formula, symmetry, system, functional, volume [Å³ per atom]
monoclinic In2GaAlP3Sb, Cm, biaxially strained by +2% in the (001) plane, HSE06 hybrid DFT, 25.5
Mg2Hg2Se3Te, P3m1, -, SevenNet-l3i5+D3(BJ) (machine-learned potential), 29.4
trigonal Ga2AlN2As, P3m1, at p = 4 GPa, SG4, 13.7
Sn4Ge7Si, P3m1, -, BLYP, 29.7